{"compound": "NaLuSe₂", "space_group": "R3̄m", "method": "HSEsol", "net magnetization [μB per atom]": 0.00}
{"compound": "BaPtSi", "space_group": "P213", "method": "GGA-PBE", "net magnetization [μB per atom]": 0.00}
{"compound": "Tl₂PbBr₄", "space_group": "Cc", "method": "r²SCAN+rVV10", "net magnetization [μB per atom]": 0.00}
{"compound": "Th₂Co₁₁Ni₆", "space_group": "R3̄m", "method": "r2SCAN meta-GGA", "net magnetization [μB per atom]": 1.06}
{"compound": "LuIr₃Te₆", "space_group": "R3̄", "method": "r²SCAN+D4", "net magnetization [μB per atom]": 0.00}
{"compound": "Sc₃NiAlSi₄", "space_group": "Cmmm", "method": "r2SCAN meta-GGA", "net magnetization [μB per atom]": 0.00}
{"compound": "Sc₂RuB₆", "space_group": "Cmmm", "method": "GGA-PBE", "net magnetization [μB per atom]": 0.00}
{"compound": "Fe2OF3", "space_group": "C2/m", "method": "r²SCAN+rVV10", "net magnetization [μB per atom]": 0.02}